DFT results

[PBEsol] Ca2InO3F in P4/nmm: heat of formation = -2.54 eV atom⁻¹